Computed values

monoclinic Al8CoPtNi2 in C2/m was studied in r²SCAN-L, where its density of states within about 0.4 eV of the Fermi level equals 0.339 states/eV per atom.

Within DFT-HSE06, triclinic Ba3As5PN8O6 in P1 is found to have a mean distance from As to its 4 nearest neighbours of 1.756 Å.

hexagonal MgHg2Se3 in P6_3mc was studied in DFT-HSE06, where its mean electron mass equals 0.07 m_e.

Co2Pt3Cu in P4/mmm was studied in r²SCAN+rVV10, where its volume equals 13.2 Å³/atom.

Within DFT-PBEsol, orthorhombic RaAu2Br6 in Immm (on the lattice of RaAu2Cl6) (remark: without LO-TO splitting) is found to have a top optical phonon of 283 cm-1.

Within PBEsol+SOC, FeAlO4 in P21/c (remark: not the ground state) is found to have a density of states within about 0.4 eV of the Fermi level of 0.345 states/eV per atom, a largest spin moment on one atom of 2.044 μB and a largest orbital moment on one atom, in size of 0.003 μB.

luzonite-type In0.25Ga0.75P was studied in DFT-PBEsol, where its lowest optical phonon at the zone centre (negative if imaginary) equals 79.51 cm⁻¹, its mean lattice thermal conductivity at 300 K equals 55.52 W/(m K) and its mean lattice thermal conductivity at 300 K with a single isotope of each element equals 58.38 W/(m K).

Within PET-OMat-S (machine-learned potential), hexagonal MoAlB4 in P6/mmm (-2.4% uniaxial strain along [1-100], other dimensions held) is found to have a lowest optical phonon at the zone centre (negative if imaginary) of 148.7 cm⁻¹.

Within DFT (LDA), trigonal Cd3PbSTe3 in P3m1 (remark: without LO-TO splitting) is found to have a top optical phonon of 255 cm-1.

tetragonal K2S in P4_2/mnm was studied in DFT-PBEsol, where its energy of formation equals -0.98 eV/atom. In experiments on K2S (Fm-3m), the formation enthalpy is -376 kJ/mol (298 K).

Within DFT-PBEsol, Cu2Al2Se3Te in C2 is found to have a transverse speed of sound in a polycrystal of 2.378 km/s and an elastic Debye temperature of 280.5 K.

RbAlPH in P63mc (-1.5% biaxial strain in the (0001) plane) was studied in DFT-r2SCAN, where its computed band gap equals 2.44 eV.